First-principles data

1. Eu-Rh-In compound EuRhIn₂ (No. 63): r2SCAN G 25 GPa, E 68 GPa